| compound | symmetry | theory | remark | calculated band gap E$_{g}$ [eV] |
|---|---|---|---|---|
| barium calcium vanadium oxide BaCa$_{2}$V$_{2}$O$_{8}$ | R$\bar{3}$, rhombohedral | HSE | - | 5.39 |
| cesium tantalum nickel sulfide Cs$_{2}$TaNiS$_{4}$ | Fddd, orthorhombic | HSE | - | 2.58 |
| Sr4CuMn2O9 | P1 | HSE | - | 3.45 |
| K$_{2}$EuWO$_{8}$P | Ibca, orthorhombic | HSE | - | 3.54 |
| TbBiBr6 | C2 | HSE | 4f levels left out | 4.39 |
| cesium rhodium selenide Cs$_{2}$RhSe$_{2}$ | Immm, orthorhombic | HSE | - | 1.09 |
| V$_{3}$Ra$_{2}$HP$_{6}$O$_{22}$ | P$\bar{1}$, triclinic | r2SCAN+U | - | 1.57 |
| CaPu(BO3)2 | R-3 | r2SCAN+U | - | 1.93 |
| sodium manganese indium chloride NaMnIn$_{2}$Cl$_{5}$ | Cmc2$_{1}$, orthorhombic | HSE | - | 3.18 |
| lithium neptunium tin bromide Li$_{2}$NpSnBr$_{8}$ | P$\bar{1}$, triclinic | HSE | - | 1.78 |
| Ru$_{5}$GeSi$_{4}$ | P4/mmm, tetragonal | HSE | - | 0.00 |
| InPSe2S2 | C2, No. 5 | HSE | - | 2.74 |
| Sr3BN3 | P4/mmm | GW (G0W0@r2SCAN) | - | 1.59 |
| barium strontium iron oxide Ba$_{3}$SrFe$_{2}$O$_{9}$ | P$\bar{3}$m1, trigonal | HSE | - | 1.46 |
| FeV$_{2}$P$_{3}$O$_{12}$ | P$\bar{1}$, triclinic | HSE | - | 1.40 |
| cadmium beryllium selenide CdBeSe$_{2}$ | Pmn2$_{1}$, orthorhombic | HSE | - | 2.37 |
| sodium bismuth zinc telluride NaBiZnTe$_{3}$ | P2$_{1}$/m, monoclinic | r2SCAN+rVV10 | - | 1.62 |
| ErOCl | R$\bar{3}$m, rhombohedral | r2SCAN+rVV10 | 4f levels left out | 4.90 |
| CdB12H12 | Cc | HSE | - | 4.62 |
| intermetallic Sr$_{2}$Mg$_{3}$In$_{4}$Al | P$\bar{4}$m2, tetragonal | r²SCAN | - | 0.00 |
| strontium protactinium chloride SrPaCl$_{6}$ | C2/m, monoclinic | HSE | - | 3.29 |
| potassium bismuth fluoride KBi$_{4}$F$_{13}$ | I$\bar{4}$, tetragonal | HSE | - | 6.60 |
| Sc4Hf3O12 | P1 | HSE | - | 5.99 |
| hurlbutite (CaBe$_{2}$P$_{2}$O$_{8}$) | - | HSE | - | 7.87 |